DFT-r2SCAN predicts that Y16Ru15SbO48 in P-1 has a modulus of elasticity in shear of 67 GPa and an elastic modulus (E) of 181 GPa.